First-principles data

SrRuFeGe2 [I-4m2]; r2SCAN; electronic density of states near the Fermi level (within about 0.2 eV) 0.396 states/eV per atom; spin polarization near EF -13.83 %; maximum local spin moment 2.659 μ_B
Nb5In [P4/mmm], (110) face, t_film = 9.6 Å; r²SCAN+rVV10; electronic density of states near the Fermi level (within about 0.2 eV) 1.091 states/eV per atom